First-principles data

With r2SCAN, we obtain for cubic AgF3Tl in Pm-3m a nearest-neighbour bond length d(Ag–F) of 2.17 angstrom and a nearest-neighbour bond length d(Tl–F) of 3.07 angstrom.
Calculations on hexagonal Ga2HfNi3 in P63/mmc with r2SCAN yield a nearest-neighbour bond length d(Ni–Ga) of 2.40 angstrom and a nearest-neighbour bond length d(Hf–Ni) of 2.67 angstrom.
With r2SCAN, we obtain for tetragonal Au3LaZn4 in P4/mmm a nearest-neighbour bond length d(Au–Zn) of 2.60 angstrom and a nearest-neighbour bond length d(La–Au) of 3.28 angstrom.
Calculations on tetragonal ordered Ta0.8Nb0.2W in P4/mmm with r2SCAN yield a nearest-neighbour bond length d(Nb–W) of 2.79 angstrom and a nearest-neighbour bond length d(Ta–W) of 2.79 angstrom.
With r2SCAN, we obtain for monoclinic AlP2S7Tl in C2 a nearest-neighbour bond length d(P–S) of 2.02 angstrom, a nearest-neighbour bond length d(Al–S) of 2.40 angstrom and a nearest-neighbour bond length d(Tl–S) of 3.38 angstrom.
Calculations on RbCoPuS3 in Cmcm with r2SCAN yield a nearest-neighbour bond length d(Co–S) of 2.26 angstrom, a nearest-neighbour bond length d(Pu–S) of 2.72 angstrom and a nearest-neighbour bond length d(Rb–S) of 3.34 angstrom.
Calculations on orthorhombic OSSrZn in Pnma with r2SCAN yield a nearest-neighbour bond length d(Zn–O) of 1.92 angstrom, a nearest-neighbour bond length d(Sr–O) of 2.41 angstrom and a nearest-neighbour bond length d(Zn–S) of 2.41 angstrom.
With r2SCAN, we obtain for full-Heusler Ni2SnYb a nearest-neighbour bond length d(Ni–Sn) of 2.77 angstrom and a nearest-neighbour bond length d(Yb–Ni) of 2.77 angstrom.
With r2SCAN, we obtain for Na2ZrGe2O7 in P-1 a nearest-neighbour bond length d(Ge–O) of 1.72 angstrom, a nearest-neighbour bond length d(Zr–O) of 2.05 angstrom and a nearest-neighbour bond length d(Na–O) of 2.32 angstrom.
Calculations on cubic LaY7 in Fm-3m with r2SCAN yield a nearest-neighbour bond length d(La–Y) of 3.64 angstrom and a NN Y–Y separation of 3.64 angstrom.
With r²SCAN+rVV10, we obtain for rhombohedral Br6KTl2Y in R3 a nearest-neighbour bond length d(Y–Br) of 2.78 angstrom, a nearest-neighbour bond length d(K–Br) of 3.13 angstrom and a nearest-neighbour bond length d(Tl–Br) of 3.27 angstrom.
Calculations on monoclinic FeNi5Ti6 in P2/m with r2SCAN yield a nearest-neighbour bond length d(Ti–Ni) of 2.50 angstrom and a nearest-neighbour bond length d(Ti–Fe) of 2.57 angstrom.
Calculations on orthorhombic BCs3O3 in Pbam with r2SCAN yield a nearest-neighbour bond length d(B–O) of 1.39 angstrom and a nearest-neighbour bond length d(Cs–O) of 2.82 angstrom.
Calculations on tetragonal AgGa5Sn in P4/mmm with r2SCAN yield a nearest-neighbour bond length d(Ag–Ga) of 2.88 angstrom, a NN Ga–Ga separation of 2.88 angstrom and a nearest-neighbour bond length d(Ga–Sn) of 2.95 angstrom.
With r2SCAN, we obtain for monoclinic BiEuO6Ra2 in C2/m a nearest-neighbour bond length d(Bi–O) of 2.11 angstrom, a nearest-neighbour bond length d(Eu–O) of 2.27 angstrom and a nearest-neighbour bond length d(Ra–O) of 2.99 angstrom.
With r2SCAN, we obtain for monoclinic H2O6Se2Zn in P21/c a nearest-neighbour bond length d(H–O) of 1.01 angstrom, a nearest-neighbour bond length d(Se–O) of 1.67 angstrom and a nearest-neighbour bond length d(Zn–O) of 2.05 angstrom.